Computed values

formula & space group & theory & result & measured \\
\hline
FeTiSiO$_{5}$ & Cc, No. 9 & r2SCAN+U & computed E$_{g}$^dir 2.05 eV & - \\
As2Be2CuK & R-3m & HSE06+D3 & computed E$_{g}$^dir 1.67 eV; mass density 4.45 g/cm³; energy above the convex hull of competing phases 84 meV atom⁻¹ & - \\
AgInTeSe & I2$_{1}$2$_{1}$2$_{1}$, No. 24 & HSE06 & computed E$_{g}$^dir 0.93 eV & - \\
LaAlF$_{6}$ & Fm$\bar{3}$m, No. 225 & r2SCAN0 & computed E$_{g}$^dir 10.49 eV; mass density 3.32 g/cm³; energy above the convex hull of competing phases 87 meV atom⁻¹ & - \\
Ca$_{2}$Lu$_{2}$O$_{5}$ & R$\bar{3}$m, No. 166 & HSE06 & computed E$_{g}$^dir 5.71 eV & - \\
lead silicofluoride & F$\bar{4}$3m, No. 216 & PBE & computed E$_{g}$^dir 5.84 eV & - \\
BaGa2Se4 & I422 & HSE06 & computed E$_{g}$^dir 3.13 eV & - \\
Cs$_{2}$CdMn$_{2}$S$_{4}$ & P4$_{2}$/nnm, No. 134 & HSE06 & computed E$_{g}$^dir 3.51 eV & - \\
manganous chloride & Pnnm, No. 58 & r2SCAN+U+rVV10 & computed E$_{g}$^dir 4.04 eV & - \\
K$_{7}$As$_{3}$ & P$\bar{6}$m2, No. 187 & HSE06 & computed E$_{g}$^dir 0.13 eV; mass density 2.33 g/cm³; energy above the convex hull of competing phases 58 meV atom⁻¹ & - \\
CuNi$_{2}$Cl$_{7}$ & P2/c, No. 13 & r²SCAN & computed E$_{g}$^dir 0.39 eV & - \\
orthorhombic YFO & - & r2SCAN+U & computed E$_{g}$^dir 2.69 eV & band gap = 2.6 eV (n-type) \\
TlLuS2 & P-3m1 & HSE06 & computed E$_{g}$^dir 3.03 eV; mass density 7.17 g/cm³; energy above the convex hull of competing phases 33 meV atom⁻¹ & - \\
BaPb(CO$_{3}$)$_{2}$ & Pm, No. 6 & HSE06 & computed E$_{g}$^dir 5.34 eV & - \\
LiIO4 & P2/c & HSE06 & computed E$_{g}$^dir 3.29 eV & - \\
ruthenium tetraphosphide & P2$_{1}$/c, No. 14 & HSE06 & computed E$_{g}$^dir 2.08 eV & RuP4 (r, CdP4 type, P21/c): band gap = 0.38 eV (powder, 300 to 500 K, thermal gap, twice the resistivity activation energy, resistivity vs temperature) \\
lutetium oxide fluoride & P4/nmm, No. 129 & HSE06 & computed E$_{g}$^dir 6.46 eV & - \\
Ca$_{2}$SnBr$_{6}$ & P$\bar{3}$m1, No. 164 & HSE06 & computed E$_{g}$^dir 3.26 eV & - \\
SiHS & R-3 & HSE06 & computed E$_{g}$^dir 4.23 eV & - \\
Cs$_{2}$Cd$_{3}$Te$_{4}$ & Ibam, No. 72 & HSE06 & computed E$_{g}$^dir 2.45 eV & band gap = 2.45 eV (single crystal, direct, undoped) \\
Ba$_{2}$(SeO$_{3}$)(SeO$_{4}$) & P2$_{1}$/c, No. 14 & r2SCANh & computed E$_{g}$^dir 5.36 eV; mass density 4.88 g/cm³; energy above the convex hull of competing phases 14 meV atom⁻¹ & - \\
KAgBi$_{2}$O$_{4}$ & C2, No. 5 & HSE06 & computed E$_{g}$^dir 2.25 eV & - \\
BiSc$_{4}$O$_{4}$Br & Imma, No. 74 & HSE06 & computed E$_{g}$^dir 1.19 eV & - \\
La$_{2}$FeReO$_{8}$ & I$\bar{4}$, No. 82 & r2SCAN+U & computed E$_{g}$^dir 1.59 eV & - \\